Simulation summary

We ran TASK on CaScO2Cl (C2/m) and found that its computed TASK lowest direct band gap minus fundamental band gap is 0.00 eV.

When orthorhombic BaZnO2 (Cmcm, #63) is calculated with TASK, the computed TASK lowest direct band gap minus fundamental band gap is 0.00 eV.

We ran TASK on stannite Ag2CdGeSe4 and found that its computed TASK lowest direct band gap minus fundamental band gap is 0.00 eV.

We ran TASK on orthorhombic MgAl2GeN4 (Pmn2_1, #31) and found that its computed TASK lowest direct band gap minus fundamental band gap is 0.00 eV.